Calculated properties

Compound & Space group & Functional & Remark & Energy of mixing from CdZn2O3 and CdMg2O3 in the Cm structure [meV/atom] \\
\hline
CdMgZnO3 & Cm & PBE+D3(BJ) & doubtful: it includes the strain energy of another functional's geometry & -2.454 \\